Computed values

When Fr2AgBiBr2Cl4 in I4/mmm, No. 139 is calculated with TM, the ΔEf is -1.41 eV per atom.

We ran DFT-HSE06 on Li2ZrO3 in Cmmm, No. 65 and found that its volume is 10.7 Å^3/atom.

We ran DFT-HSE06 on LiScSn2O6 in R3 (-1.2% uniaxial strain along [0001]) and found that its calculated band gap is 4.50 eV.

We ran DFT-r2SCAN on full-Heusler FeCo2In and found that its lowest zone-center optical phonon frequency (negative if imaginary) is 184.9 cm-1.

We ran PET-MAD-S 1.6 (machine-learned potential) on NaScGeBr3Cl3 in P1 and found that its K0 is 20 GPa.

We ran DFT-HSE06 on Nb4Ir in I4/m, No. 87 and found that its ΔEf is -0.35 eV per atom.

We ran HSE06+D3(BJ) on Al4HfZrN4 in P2/m, No. 10 and found that its vt (polycrystal) is 4.489 km/s and its Debye temperature (elastic) is 664.8 K.

When Li3PTeSe3 in Cm is calculated with DFT-PBEsol, the lowest zone-center optical phonon frequency (negative if imaginary) is 35.83 cm-1, the mean high-frequency relative permittivity is 6.275 and the n_avg (long-wavelength limit, mean over directions) is 2.505.

When CoRhF6 in R-3, No. 148 is calculated with DFT-r2SCAN (remark: without LO-TO splitting), the ω_max(Γ) is 542 cm-1.

We ran SCAN on C40 VSi2 and found that its density of states within about 0.2 eV of the Fermi energy is 0.550 states/eV per atom.

When SrHfPtAs2 in I-4m2, No. 119 is calculated with vdW-DF-cx, the lowest zone-center optical phonon frequency (negative if imaginary) is 41.31 cm-1.

When Ag2CuPbTe4 in I-42m, No. 121 is calculated with DFT-r2SCAN, the volume is 31.7 Å^3/atom.